{"compound": "N₂O adsorbed on silicon (100)-(2×1) with one NH₂ and one H on every dimer, the NH₂ groups lined up on the same side of the row", "system": "0.85 intact molecules per nm²", "method": "r2SCAN+rVV10", "remark": "at best metastable, as a reacted form is lower in r2SCAN+rVV10", "shortest nonbonded distance from adsorbate N to surface H [Å]": 2.56, "largest change in N-O bond length on adsorption [Å]": -0.003, "largest change in N-N bond length on adsorption [Å]": 0.000}